parallel bilayer of SnS2 sliding from AbC AbC to AbC BcA stacking, sites lettered from the bottom, anions in capitals; optB86b-vdW (remark: not checked against measurements; sensitive to the choice of valence shells); interlayer binding energy (in AbC AbC stacking) 20.09 meV/Å²; sliding barrier (out of AbC AbC stacking) 25.20 meV per unit cell; sliding barrier per area (out of AbC AbC stacking) 2.161 meV/Å²; sliding barrier (out of AbC BcA stacking) 10.19 meV per unit cell; peak interlayer shear stress (out of AbC AbC stacking) 455 MPa
ZrO2 in P42/nmc, Ge on Zr's site; DD-RSH-CAM (remark: this charge state isn't settled); minimum Ge–O interatomic distance in charge state +4 1.79 Å; off-center displacement of Ge (charge state +4) 0.07 Å; minimum Ge–O interatomic distance in charge state +2 1.79 Å; off-center displacement of Ge (charge state +2) 0.06 Å; minimum Ge–O interatomic distance in charge state 0 1.78 Å; off-center displacement of Ge (charge state 0) 0.00 Å
Ru (elemental ruthenium) in P6<sub>3</sub>/mmc, isolated [10-10] wire in vacuum, 0.47 nm in diameter,, 6 atoms per repeat; PBEsol on rescaled r2SCAN geometries (remark: this method missed its lab check on elements' work functions); work function Φ 4.08 eV
amorphous HfO<sub>2</sub> surface bearing 6.7 OH groups per nm², reaction HfCl4 → HfCl3* + Cl* at a full inhibitor layer of benzenethiol (bound by PhSH + OH* → C6H5S* + H2O; 4.2 per nm²), 1.19 nm² cell, gas at 10 Pa; transition-state theory on HSE06-D3(BJ)//r2SCAN+rVV10 (remark: not checked against measurements; one patch of a glass that a learned potential made; the product can fall back, so it assumes a further step that takes 1 s; with estimated vibrations); log10(net TOF / s⁻¹) at 150 °C, without competing reactions -13.8; log10(net TOF / s⁻¹) at 250 °C, without competing reactions -13.7; log10(net TOF / s⁻¹) at 350 °C, without competing reactions -13.7
CH2CH(CH)O adsorbed on Rh(211); rev-vdW-DF2; net charge of the adsorbed species by Bader analysis -0.71 e; work-function difference between the surface with and without the adsorbate, one adsorbate per 1.07 nm² -0.32 eV; highest harmonic wavenumber of the adsorbate 2977 1/cm
first-order saddle point on the gas-phase ligand-exchange pathway from Nb(CH<sub>3</sub>)<sub>3</sub>Cl<sub>2</sub> + Si<sub>2</sub>H<sub>6</sub> to NbH(CH<sub>3</sub>)<sub>3</sub>Cl + SiH<sub>3</sub>SiH<sub>2</sub>Cl, singlet path; ωB97X-D3(BJ); interatomic distance R(Si-Cl) of the incipient bond 2.33 Å; Si–Cl Mayer bond order (forming bond) 0.62
an isolated pair of neutral Ga and Br atoms, lowest electronic state found, spin-unrestricted; scalar-relativistic r2SCAN; expectation value of the total spin-squared operator S² at r = 0.6 Å 2.05; expectation value of the total spin-squared operator S² at r = 0.7 Å 0.00; expectation value of the total spin-squared operator S² at r = 0.8 Å 0.00; expectation value of the total spin-squared operator S² at r = 0.9 Å 0.00; expectation value of the total spin-squared operator S² at r = 1 Å 0.00; expectation value of the total spin-squared operator S² at r = 1.1 Å 0.00
gas-phase HfI<sub>4</sub> + Si<sub>2</sub>H<sub>6</sub> ligand-exchange product complex before dissociation into HfHI<sub>3</sub> and SiH<sub>3</sub>SiH<sub>2</sub>I, singlet; ωB97X-D3(BJ); Si-I bond distance (bond that forms during the reaction) 2.43 Å; MBO of the Si–I bond that forms in the reaction 1.15
reaction of water with Si(SiH<sub>3</sub>)<sub>3</sub>-F (a cluster model for silicon previously etched with a halogen) that breaks the Si-F bond in aqueous solution, 3 further explicit waters, in pure water, associative path; r2SCAN-D4/SMD//B3LYP-D4 (remark: this method missed its lab check); complexation free energy at 25 °C (reactant complex minus separated reactants) 18.2 kJ mol⁻¹; ΔG of the adduct intermediate with respect to the separate reactants at 25 °C 64.2 kJ mol⁻¹; ΔG‡ of TS2 (Si–F scission with 2 H transfers, 25 °C) measured from the separated reactants 66.7 kJ mol⁻¹; Gibbs free energy of the product complex relative to the separated reactants at 25 °C 20.3 kJ mol⁻¹
S substituting for Ni at the Σ5 (310)[001] symmetric tilt grain boundary in CsCl-type NiAl, 3.86 solute atoms per nm²; PBEsol + Landauer transport (remark: the same calculation in r2SCAN missed its lab check on pure metals' clean boundaries; may not be converged); impurity-induced excess boundary resistance (resistance × area) 0.698 fΩ m²; specific resistance 1.25 fΩ m²; average probability of electron reflection 55.8 %; ballistic Landauer conductance per unit area 0.4447 ×10¹⁵ S/m²
CH<sub>3</sub>CHCH* → CH<sub>3</sub>CCH* + H* on the Sc/Si-terminated ScSi(010) surface (lattice constants c < a < b); RPBE//rev-vdW-DF2 (remark: not checked against measurements; the program warned about an electronic state); reaction energy for separately adsorbed reactants and products 0.58 eV
amorphous oxide of In and Zn in the atomic ratio 1:3, Zn atom (neighbours O at 2.06, 2.06, 2.07, 2.11 and 2.12 Å; H at 2.13 Å; nearest metal Zn at 2.77 Å; 2.13 Å from the defect) at interstitial H (charge 0; as H on metal; nearest metals Zn at 1.7 Å, Zn at 2.1 Å, Zn at 2.8 Å, Zn at 3.0 Å and Zn at 3.1 Å); DFT-r2SCAN (remark: a learned potential made the glass; the structure isn't a minimum in HSE06; this form is never the stable one in HSE06); local s spin magnetization inside the PAW sphere -0.004 electrons; on-site p spin magnetisation within the PAW radius -0.002 electrons; d-projected spin population within the atomic PAW sphere 0.014 electrons